Computed values

La4PdPt3Si4 (#5) was studied in BEEF-vdW (remark: doubtful: it includes the strain energy of another functional's geometry), where its energy of mixing from LaPdSi and LaPtSi in the I41md structure equals -1.630 meV/atom.